DFT results

We ran HSE on SrHI2 (C2/m) and found that its theoretical bandgap energy is 4.84 eV.